Simulation summary

According to PET-MAD-S 1.6 (machine-learned potential), MgZn₃Sb₂S in P4/mmm (remark: without LO-TO splitting) has a top zone-centre optical mode of 292 cm-1.